| Crystal | Method | Remark | Mean barrier height ⟨ΦB⟩ [eV] | Buckling height of the least buckled nitride plane [Å] | Depth of the two-dimensional electron system (2DES) [Å] | sub-band separation [eV] |
|---|---|---|---|---|---|---|
| TiC on nitride planes Al·Al·Al·Al·Al·Al·Al·Al·Al·Al·Al·Al·Al on GaN at −2% strain, Al in channel plane 6 | PBE | planes in order from the GaN | 2.20 | 0.61 | 18.4 | 0.237 |
| Zr/(AlN)_13/GaN (ε = −2.4%, In in channel layer 2) | PBE | planes in order from the GaN | 1.68 | 0.61 | 3.73 | 1.10 |